Simulation summary

compound  space group  case  functional  remark  result
lithium strontium silver oxide (LiSr2AgO4)  P4/mmm  +1.5% strain applied along the [001] axis  MACE-MPA-0+D3(BJ) (machine-learned potential)  -  frequency of the lowest Γ-point optical mode (negative values denote imaginary frequencies) 89.66 cm-1
silver cadmium zirconium sulfide (Ag2CdZrS4)  I-42m  (100) in-plane biaxial strain of -1.5%  vdW-DF-C09  doubtful: this method may have relaxed the cell to another structure than the given one; without LO-TO splitting  highest phonon wavenumber at q = 0 (without LO–TO splitting) 363 cm-1